First-principles data

Ag<sub>2</sub>Bi<sub>2</sub>O<sub>2</sub>SSe in P4mm, tetragonal
functional: r2SCAN+D3(BJ)
unit cell dimension a: 3.948 Å
unit cell dimension c: 9.293 Å
crystallographic density D<sub>x</sub>: 8.903 g/cm³
avg. NN distance r<sub>NN</sub>: 2.509 Å

ordered Zr<sub>0.5</sub>Ti<sub>0.5</sub>O<sub>2</sub> in I-4m2, tetragonal
functional: DFT (PBEsol)
formation energy: -3.27 eV atom⁻¹
measured: ZrTiO4 (Pbcn): formation enthalpy -2024.1 kJ/mol (298 K)

BaMg<sub>2</sub>Cu<sub>2</sub> in I4/mmm, tetragonal, +1.5% uniaxial strain along [001]
functional: DFT (PBEsol)
volume: 22.8 Å³/atom

Ag<sub>2</sub>SnGeBr<sub>6</sub> in R3, rhombohedral, -1.5% uniaxial strain along [0001]
functional: DD-r2SCANH
calculated lowest direct bandgap: 4.488 eV